{"formula": "FeMn2Ni4Pt4", "sg": "Immm", "xc": "DFT-r2SCAN", "mean interatomic distance between manganese and its 12 nearest neighbouring atoms [Å]": 2.659}
{"formula": "InMn7Ti", "sg": "Imm2", "xc": "DFT-PBEsol", "remark": "doubtful", "mean interatomic distance between manganese and its 12 nearest neighbouring atoms [Å]": 2.588}
{"formula": "Co10Fe3Mn", "sg": "Pm", "xc": "DFT-PBEsol", "remark": "doubtful", "mean interatomic distance between manganese and its 12 nearest neighbouring atoms [Å]": 2.439, "mean interatomic distance between iron and its 12 nearest neighbouring atoms [Å]": 2.439}
{"formula": "In3MnZr", "sg": "P2/m", "xc": "DFT-r2SCAN", "remark": "not the ground state", "mean interatomic distance between manganese and its 12 nearest neighbouring atoms [Å]": 3.080, "mean interatomic distance between zirconium and its 12 nearest neighbouring atoms [Å]": 3.133}
{"formula": "Co3FeMn2Pt4", "sg": "Amm2", "xc": "DFT-PBEsol", "mean interatomic distance between manganese and its 12 nearest neighbouring atoms [Å]": 2.658}
{"formula": "Mn2Ni2Pd2Pt", "sg": "Amm2", "xc": "DFT-PBEsol", "remark": "not the ground state", "mean interatomic distance between manganese and its 12 nearest neighbouring atoms [Å]": 2.675}
{"formula": "Co5Fe2MnPd", "sg": "Cm", "xc": "DFT-PBEsol", "remark": "doubtful", "mean interatomic distance between manganese and its 12 nearest neighbouring atoms [Å]": 2.473, "mean interatomic distance between cobalt and its 12 nearest neighbouring atoms [Å]": 2.495}
{"formula": "CoFe2Mn2NiPd2", "sg": "Fmmm", "xc": "DFT-PBEsol", "mean interatomic distance between manganese and its 12 nearest neighbouring atoms [Å]": 2.606}
{"formula": "CrFeMnNi5", "sg": "Immm", "xc": "DFT-PBEsol", "remark": "doubtful", "mean interatomic distance between manganese and its 12 nearest neighbouring atoms [Å]": 2.484}